With r2SCAN+rVV10, we obtain for a surface Ir atom (bonded to 9 Ir, and to 2 Si of the adsorbate; 0.1 Å above the adsorbate-free surface's top heavy atom) beside reacted Si2H6 (split into H2Si2 (on Ir) and 4 × H (on Ir)) on Ir(111) (clean surface) (coverage = 0.98/nm2) (remark: other products may be lower) a shortest bond length Ir-Ir of 2.69 Å, a longest bond length Ir-Ir of 2.89 Å, a shortest bond length Ir-Si (to the adsorbate) of 2.32 Å and a longest bond length Ir-Si (to the adsorbate) of 2.34 Å.